Computed values

Rb3(O2)2F (space group Immm) by r2SCAN → modulus of elasticity in shear 10.5 GPa, Young's modulus E 27.4 GPa, negative ratio of transverse to axial strain 0.31, mass per unit volume 3.40 g cm⁻³, bulk modulus B 23.7 GPa, A^U 2.1
CaYCuTe2Se (space group Cmcm) by r2SCAN+rVV10 → modulus of elasticity in shear 27.7 GPa, Young's modulus E 70.7 GPa, negative ratio of transverse to axial strain 0.27, mass per unit volume 5.63 g cm⁻³, bulk modulus B 52.3 GPa, A^U 0.47
CsBiF6 (space group R-3) by r2SCAN → modulus of elasticity in shear 6.7 GPa, Young's modulus E 17.4 GPa, negative ratio of transverse to axial strain 0.29, mass per unit volume 5.04 g cm⁻³, bulk modulus B 14.1 GPa, A^U 3.5
LaRhSn3 (space group I4mm) by r2SCAN → modulus of elasticity in shear 30.5 GPa, Young's modulus E 81.3 GPa, negative ratio of transverse to axial strain 0.33, mass per unit volume 7.91 g cm⁻³, bulk modulus B 82.1 GPa, A^U 0.36